First-principles data

We ran DFT (PBE) on GeSnBr2I2 in R3m (-2.4% uniaxial strain along [1-100]) and found that its electron effective mass is 0.36 m0. We ran DFT (PBEsol) on rhombohedral FePd in R-3m, rhombohedral and found that its density is 10.11 g/cm^3, its average nearest-neighbor distance ⟨dNN⟩ is 2.647 Å, its unit cell dimension a is 2.675 Å, its c-axis length is 12.90 Å and its average of the 12 shortest interatomic distances from the Pd site is 2.661 Å.